Computed values

| formula | symmetry | case | theory | remark | result | experimental value |
|---|---|---|---|---|---|---|
| V2Cl3Br3 | - | point defect S_Cl in a sheet, 16.7% S substitution | PBE | doubtful: the cells may differ in a second way, such as a distortion that only some of them made, so their differences needn't come from the stated change | electron affinity 5.89 eV | - |
| monoclinic MgV2O6 | C2/m, No. 12 | point defect Mg_V×, cell size N_atoms = 27 | LDA | - | net spin moment of the cell 1 μB; largest spin moment on one atom 0.492 μB | - |
| rhombohedral Al6C3N2 | R-3m, No. 166 | point defect S_N, 1/6 substitution | SevenNet-l3i5 (machine-learned potential) | - | substitution energy 0.81 eV | - |
| rutile MoO2 | P42/mnm, No. 136 | (100) surface, 11.5 Å slab | PBE | doubtful | work function 4.28 eV | MoO2 (P21/c): work function = 5.9 eV (photoemission spectroscopy) |
| triclinic In2Ga2As3Sb | P1, No. 1 | point defect Sb_As× (site 2 of 3), 32-site supercell, all Δμ = 0 relative to the elemental phases | PBE | - | defect formation energy 0.39 eV | - |
| VO2(R) | - | (001) surface, 4.2 Å slab | PBEsol | - | surface energy 1.65 J/m2 | - |
| tetragonal HfTiO4 | P-421m, No. 113 | (001) surface, 12.3 Å slab | PBE | doubtful: it includes the strain energy of another functional's geometry | surface energy 1.75 J/m2 | - |
| Ruddlesden-Popper Ba2ZrO4 | - | (001) surface, 13.4 Å slab | PBEsol | - | electron affinity 0.95 eV | - |
| rhombohedral PbCdSe2 | R-3m, No. 166 | - | GLLB-SC | - | mean electron mass 0.21 m_e | - |
| gamma-LiFeO2 | - | (001) surface, 6.3 Å slab | rigid-ion Morse (force field) | not the ground state | surface energy 2.21 J/m2 | - |
| AlCl3 | C2/m | sheet, 1 layer | optB88-vdW | doubtful | hole mass (harmonic mean over directions) 1.965 m_e | - |
| ferroelectric LiTaO3 | R3c | - | PBE | - | theoretical widest gap near the Fermi level 3.850 eV; theoretical gap between filled and empty levels 3.850 eV | band gap = 4.7 eV |
| monoclinic HfZrO4 | P21/c, No. 14 | (001) surface, 5.4 Å slab | PBEsol | - | surface energy 1.36 J/m2 | - |
| rhombohedral YAlO3 | R-3c, No. 167 | (11-20) surface, 8.0 Å slab | RPBE | doubtful: it includes the strain energy of another functional's geometry | surface energy 1.14 J/m2 | - |
| TaIrTe4 | Pmn21 | sheet, 1 layer | PBE | doubtful | work function 4.17 eV | - |
| monoclinic InTaS2Se2 | P21/c, No. 14 | point defect As_S, 6.25% As substitution | PBEsol | doubtful: the average over energy may be far from the value at the Fermi level itself, and can even change the other way | density of states within about 0.4 eV of the Fermi level 0.320 states/eV per atom | - |
| monoclinic GeSi3 | P2/m, No. 10 | (001) surface, 6.7 Å film with H-terminated surfaces | PBE | - | electron affinity 3.37 eV | - |
| cubic Al3GaSb4 | P-43m, No. 215 | - | PBE+D3 | - | energy of formation -0.18 eV/atom | - |
| monoclinic RhSi | P21/c, No. 14 | (010) surface, 4.6 Å slab | PET-MAD-S 1.6 (machine-learned potential) | - | surface energy 1.63 J/m2 | - |
| tetragonal InTe | I4/mcm, No. 140 | (101) surface, 8.1 Å slab | PBEsol | - | ionization energy 4.28 eV | - |
| monoclinic Hf2TiS6 | C2/m, No. 12 | ultrathin sheet, 2 monolayers | PBE+D3(BJ) | - | mean distance to the nearest neighbour 2.473 Å; height between the outermost atoms 8.694 Å; mean spacing of the layers 5.715 Å | - |
| willemite-II Si3N4 | I-43d | neutral N vacancy, 28-atom cell | PBE0 | - | theoretical widest gap near the Fermi level 2.407 eV; theoretical gap between filled and empty levels 0.000 eV; net spin moment of the cell 1 μB; largest spin moment on one atom 0.097 μB | undoped Si3N4 (amorphous): band gap = 5.0 eV (approximate value) |
| trigonal Ga2AlSb3 | P3m1, No. 156 | point defect Va_Sb× (site 2 of 6), 36-site supercell, all Δμ = 0 relative to the elemental phases | PBE+D3 | doubtful: it includes the strain energy of another functional's geometry | defect formation energy 2.39 eV | - |
| hexagonal ScAl2P3 | P-6m2, No. 187 | (11-20) surface, 3.6 Å slab | PBEsol | - | electron affinity 4.43 eV | - |